Simulation summary

Task: estimate the scalar-relativistic r2SCAN result for an isolated pair of neutral P and Ta atoms (lowest electronic state found, spin-unrestricted).
Answer: expectation value of the S² operator with the atoms 2 Å apart 0.86